First-principles data

Within DFT-HSE06, a Be-on-Si substitution (Be_Si) in 4H-silicon carbide (substitutional site 2b, coordination number 4 with C ligands, mean bond length at the site 1.89 Å) is found to have a distance from the Be atom to its nearest neighbour, C (charge 0) of 1.77 Å, a displacement of the Be atom from the lattice site (charge 0) of 0.33 Å, a distance from the Be atom to its nearest neighbour, C (charge -1) of 1.81 Å and a displacement of the Be atom from the lattice site (charge -1) of 0.23 Å.